DFT results

When HfPtSi (F-43m) is calculated with PBEsol, the hole effective mass (harmonic mean over directions) is 0.437 m_0, the GH is 71.42 GPa, the Hill-averaged Young's modulus is 188.9 GPa, the c11 is 248.5 GPa and the c12 is 141.5 GPa. When CuLi (Pm-3m) is calculated with SevenNet-0 (machine-learned potential) (remark: without LO-TO splitting), the highest optical phonon frequency at Γ is 305 cm⁻¹. We ran SCAN0 on Na2ZnSiS2Se2 (Fmm2) (biaxially strained by +2.4% in the (010) plane) and found that its computed direct gap Eg,dir is 3.434 eV. When CdHg2Zn2Se5 (I-4m2) (biaxially strained by -1% in the (001) plane) is calculated with PET-OMat-S (machine-learned potential), the strain energy is 0.865 meV per atom and the avg. in-plane stress (+ = tension) is -0.500 GPa. When LaYAgZn (P4mm) is calculated with PET-MAD-S 1.6 (machine-learned potential), the volume is 25 Å³ per atom. We ran r2SCAN+D3(BJ) on ZrOHI (R-3m) (at 8 GPa) and found that its relative volume variation is -10.03 %. We ran PBEsol on La2Cu (Pnnm) and found that its computed band gap is 0.0 eV. When CaHfGeO5 (C2/c) (biaxially strained by +3% in the (001) plane) is calculated with PBEsol, the lowest ω_opt(Γ) (< 0 if imaginary) is 41.76 cm⁻¹, the average high-frequency dielectric constant is 3.826 and the polarization-averaged long-wavelength refractive index is 1.956.